First-principles data

| Compound | Symmetry | Case | Functional | Result |
|---|---|---|---|---|
| ScAsS3 | Pnma | - | r2SCAN | V/N 21.2 Å³/atom |
| orthorhombic AuIn3Te5 | C222, #21 | - | HSE06 | calculated smallest direct gap 0.62 eV; calculated band gap including spin-orbit coupling 0.46 eV |
| tetragonal MgIn2P4 | I-42d, #122 | temperature: 300, grain: 20 | Boltzmann equation in r²SCAN+rVV10 | mean κ_lat at room temperature obtained by solving the phonon Boltzmann equation with r2SCAN force constants 6.42 W/mK; lowest principal lattice thermal conductivity at room temperature from the phonon Boltzmann equation with r2SCAN force constants 6.19 W/mK; anisotropy factor κ_lat(max)/κ_lat(min) at room temperature from the BTE with the r2SCAN meta-GGA 1.11; mean relative phonon linewidth at room temperature (BTE, r2SCAN) 1.21 %; r2SCAN BTE coherent share of κ_lat at room temperature 2.34 %; average lattice thermal conductivity at room temperature for a grain size of 20 nm (r2SCAN+rVV10) 1.33 W/mK |
| monoclinic Be2GeO4 (010) surface | Pc, #7 | - | r2SCAN | E_vac − E_VBM 7.35 eV |
| rhombohedral ordered Zr0.2Ti0.8C | R-3m, #166 | - | r²SCAN, at 300 K with vibrations | vibrationally corrected r²SCAN volume at room temperature 10.84 Å³/atom |
| trigonal NaAgPa2N4 | P-3m1, #164 | - | HSE06 | V/N 16.2 Å³/atom |
| tetragonal MgMo2O6 | P42/mnm, #136 | - | r2SCAN | V/N 10.9 Å³/atom |
| tetragonal ScTi2Ru3 (213) surface | P4/mmm, #123 | - | r2SCAN | workfunction 3.71 eV |